First-principles data

BLYP run on Lu2ZnSi2 (Immm) (remark: doubtful: it includes the strain energy of another functional's geometry) finished: E_f = -0.42 eV/atom
MACE-MPA-0 (machine-learned potential) run on La6Co2Pd (P-31c, trigonal) finished: E_f = -0.23 eV/atom
rSCAN run on Ru4CuAl5 (P4/mmm, tetragonal) (remark: doubtful: it includes the strain energy of another functional's geometry) finished: E_f = -0.64 eV/atom
PET-OMat-S+D3(BJ) (machine-learned potential) run on Sn4GeS4Se6 (P3m1, trigonal) finished: E_f = -0.38 eV/atom